First-principles data

| formula | symmetry | case | theory | remark | result |
|---|---|---|---|---|---|
| PtNi | P3m1, trigonal | (11-20) face, 5.3 Å thick | DFT (r2SCAN) | - | work function 4.92 eV |
| RhTe6I3 | R-3c, rhombohedral | substitutional nickel impurity at the rhodium site (Ni_Rh), 1-in-4 replacement | SCAN+rVV10 | doubtful: it includes the strain energy of another functional's geometry | substitution energy 1.56 eV |
| kesterite SnZnCu2Se4 | I-4, tetragonal | substitutional chromium impurity at the tin site (Cr_Sn), 12.5% Cr doping | DFT (r2SCAN) | - | net spin moment of the cell 2 μB; largest spin moment on one atom 2.928 μB |
| BaSb2B2O7 | R32 | Zn substituting for B, 1 in 6 | hybrid DFT (HSE06) | doubtful: the cell isn't fully relaxed | substitution energy 4.79 eV |
| ordered Zr0.5Ti0.5O2 | P-42_1m, tetragonal | (100) face, 9.4 Å thick | DFT (LDA) | - | electron affinity 4.84 eV |
| Sn2ZnPt9 | P4/mmm, tetragonal | substitutional antimony impurity at the tin site (Sb_Sn), 1-in-8 replacement | PET-OMAD-S (machine-learned potential) | - | substitution energy 0.74 eV |
| ZrLi2Rb2Te4 | C2, monoclinic | neutral tellurium vacancy defect (Vac_Te), 36-atom simulation cell, with respect to the elemental phases | DFT (LDA) | doubtful: it includes the strain energy of another functional's geometry | formation energy 3.55 eV |
| LaYCo2 | C2 | Ir substituting for Co (site 1 of 2), 1 in 14 | vdW-DF-cx | doubtful: it includes the strain energy of another functional's geometry | substitution energy -1.28 eV |
| Al2Ta3W3 | Pmm2, orthorhombic | - | DFT (r2SCAN) | - | density of states within about 0.4 eV of the Fermi level 0.827 states/eV per atom |
| Ag3ClF5 | Imm2 | - | rev-vdW-DF2 | - | density of states within about 0.4 eV of the Fermi level 0.665 states/eV per atom |
| BaO | P6_3/mmc, hexagonal | (10-10) face, 3.9 Å thick | hybrid DFT (HSE06) | - | surface energy 0.38 J/m² |
| La2BiO2 | I4/mmm | - | DFT-PBEsol | - | density of states within about 0.4 eV of the Fermi level 0.160 states/eV per atom |
| MoNb2SnS8 | P3m1, trigonal | neutral sulfur vacancy defect (Vac_S) (site 1 of 8), 36-atom simulation cell, with respect to the elemental phases | rVV10 | - | formation energy 2.38 eV |
| CdLi4N2 | C2/m, monoclinic | - | hybrid DFT (HSE06) | - | calculated band gap 1.47 eV |
| SnSi6CGe6 | P1, triclinic | neutral silicon vacancy defect (Vac_Si) (site 3 of 6), 28 atoms/cell | hybrid DFT (HSE06) | - | density of states within about 0.4 eV of the Fermi level 0.147 states/eV per atom |
| Mg5Si3 | Fmmm | Ge substituting for Si (5-fold site), 1 in 12 | DFT-PBEsol | - | density of states within about 0.4 eV of the Fermi level 0.351 states/eV per atom |
| Ru3Pt2Ni | P3m1 | (11-20) surface, 8.1 Å film | hybrid DFT (HSE06) | - | calculated band gap 0.00 eV |
| Mn2Au3 | Fmmm | neutral Mn-on-Au antisite (14-fold site), 30-atom cell | DFT (r2SCAN) | - | density of states within about 0.4 eV of the Fermi level 0.395 states/eV per atom; spin polarisation near the Fermi level -4.93 %; net spin moment of the cell 4.427 μB; largest spin moment on one atom 4.138 μB |
| InSiTe3 | P-31m, trigonal | substitutional rhodium impurity at the indium site (Rh_In), 1-in-6 replacement | DFT (r2SCAN) | doubtful: it includes the strain energy of another functional's geometry | substitution energy 0.04 eV |
| TlScK2I6 | R3, rhombohedral | substitutional strontium impurity at the potassium site (Sr_K) (site 1 of 2), 1-in-8 replacement | hybrid DFT (HSE06) | - | calculated widest gap near the Fermi level 2.993 eV; net spin moment of the cell 1 μB; largest spin moment on one atom 0.273 μB |
| Ru2IrSi3 | P4/mmm | (101) surface, 8.4 Å film | HSEsol | - | calculated band gap 0.00 eV |
| Co3Ga | - | (100) film, about 7 Å thick, with In for the outermost Ga | DFT-PBEsol | - | magnetic moment 1.06 μB per atom |
| IrRuCaSi2 | I-4m2, tetragonal | (100) face, 4.1 Å thick | HSE12s | doubtful: it includes the strain energy of another functional's geometry | surface energy 2.11 J/m² |
| Pt6Co5W | Cmmm, orthorhombic | (010) face, 17.0 Å thick | r2SCAN+rVV10 | - | magnetic moment 0.86 μB per atom |
| ordered Si3.5Ge1.5C2 | R3, rhombohedral | - | DFT (r2SCAN) | - | formation energy 0.12 eV per atom |
| InMgBr3 | Pnma, orthorhombic | (010) face, 7.8 Å thick | AM05 | - | ionization energy 6.05 eV |
| ReNaKRbO4 | I-4, tetragonal | - | DFT (LDA) | - | volume 16.7 Å³ per atom |
| CdZn5S6 | Cm | neutral Zn vacancy (site 4 of 5), 24-atom cell | DFT (r2SCAN) | doubtful: the moment doesn't fit the electron count, so bands are partly filled on this k-mesh | net spin moment of the cell 1.661 μB; largest spin moment on one atom 0.320 μB |
| InAg5Sr | I-4m2, tetragonal | - | DFT-PBEsol | - | formation energy -0.20 eV per atom |
| AlPd3 | P4/mbm, tetragonal | substitutional zinc impurity at the palladium site (Zn_Pd) (site 1 of 3), 1-in-24 replacement | PET-MAD-S 1.6 (machine-learned potential) | - | substitution energy -0.38 eV |
| ordered Sr0.5Ca0.5AgAs | P-3m1, trigonal | (11-20) face, 11.1 Å thick | DFT (r2SCAN) | - | electron affinity 3.57 eV |
| ZnMgSiO4 | C2/m, monoclinic | - | DFT (r2SCAN) | - | calculated widest gap near the Fermi level 4.031 eV; calculated gap between filled and empty levels 4.031 eV |